| formula | symmetry | system | functional | remark | result |
|---|---|---|---|---|---|
| InGaZnO₄ | P2/m, No. 10 | magnesium-for-zinc substitution adjacent to a silicon-for-gallium substitution, Ga and Zn ordered in rows, charge +1, atom: O with 1 Si at 1.63 Å, 1 Mg at 2.01 Å and 1 Zn at 2.05 Å, 1.6 Å from the defect | HSE06 ΔSCF on r²SCAN geometries | such values missed their lab check | O 1s core-level shift relative to the same site in the perfect crystal 0.90 eV; O 1s core-level binding energy shift relative to the average over O sites in the perfect crystal 0.96 eV |
| α-quartz SiO₂ | P3₂21, No. 154 | tin-for-silicon substitution, charge 0, atom: O with 1 Si at 1.61 Å and 1 Sn at 1.91 Å, 1.9 Å from the defect | r²SCAN ΔSCF | such values missed their lab check | O 1s core-level shift relative to the perfect crystal -0.55 eV; O 1s initial-state CLS vs. defect-free bulk 0.04 eV; screening contribution to the O 1s binding-energy shift with respect to the pristine crystal -0.59 eV |